crystal  symmetry  functional  result
UPb₂Tl₂Se₆  No. 12  r2SCAN shifted to the HSE06 gap+SOC  refractive index at 589 nm (nearly perpendicular to the ab plane) 3.35; refractive index at 589 nm (at 4° from a) 3.53; refractive index at 589 nm (along b) 3.85
C₁₀H₁₀N₂O₇S₂Zn₂  No. 15  r2SCAN+rVV10 shifted to the HSE06 gap  refractive index at 589 nm (at 48° from a) 1.71; refractive index at 589 nm (along b) 1.72; refractive index at 589 nm (at 36° from c) 1.95